DFT results

We ran r2SCAN meta-GGA on a neutral H interstitial in Ca5Se4Te (space group I4/m) (30-atom cell) (remark: doubtful) and found that its largest atomic spin magnetic moment is 0.436 Bohr magnetons.